Calculated properties

Crystal, Space group, Theory, Result
MgS, F4̄3m, ensemble Monte Carlo (on r2SCAN's valleys corrected by HSE06), fall of the electrons' velocity between the field of its maximum and twice that field 6 %; maximum drift velocity of electrons 1.62 10⁷ cm/s; field at which electrons reach 90% of their maximum velocity 120 kV/cm; electron mobility along the field by Monte Carlo 270 cm²/(V s); mean energy of electrons at 100 kV/cm 0.080 eV; mean velocity of electrons over their first 50 nm at 100 kV/cm 1.23 10⁷ cm/s
Cu2InBS4, I-4, ensemble Monte Carlo (on r2SCAN's valleys corrected by HSE06), fall of the electrons' velocity between the field of its maximum and twice that field 22 %; maximum drift velocity of electrons 1.43 10⁷ cm/s; field at which electrons reach 90% of their maximum velocity 37 kV/cm; electron mobility along the field by Monte Carlo 520 cm²/(V s); field at the electrons' peak velocity 54 kV/cm; mean energy of electrons at 100 kV/cm 0.369 eV
Mg2SnO4, Cmmm, ensemble Monte Carlo (on r2SCAN's valleys corrected by HSE06), fall of the electrons' velocity between the field of its maximum and twice that field 29 %; maximum drift velocity of electrons 2.33 10⁷ cm/s; field at which electrons reach 90% of their maximum velocity 490 kV/cm; electron mobility along the field by Monte Carlo 200 cm²/(V s); field at the electrons' peak velocity 680 kV/cm; mean energy of electrons at 100 kV/cm 0.052 eV
Mg₃InP₃, R3m, ensemble Monte Carlo (on r2SCAN's valleys corrected by HSE06), fall of the electrons' velocity between the field of its maximum and twice that field 25 %; maximum drift velocity of electrons 1.46 10⁷ cm/s; field at which electrons reach 90% of their maximum velocity 21 kV/cm; electron mobility along the field by Monte Carlo 870 cm²/(V s); field at the electrons' peak velocity 30 kV/cm; mean energy of electrons at 100 kV/cm 0.337 eV